Simulation summary

Calculations on O₂ on unpassivated GaP(110) (not dissociated, surface concentration 0.80E14 cm-2) with r²SCAN+rVV10 (remark: at best metastable, as a reacted form is lower in r2SCAN+rVV10) yield a shortest adsorbate–surface O–Ga distance of 1.97 Å, a shortest adsorbate–surface O–P distance of 1.67 Å and a largest change in d(O–O) from the free to the adsorbed molecule of 0.285 Å.